Calculated properties

With r2SCAN+U, we obtain for K4NaNp3O8 (space group R-3m, No. 166) an electrons per atom (filled shells, O 2p) of 4.9 and a band centre from the Fermi level (filled shells, O 2p) of -4.47 eV.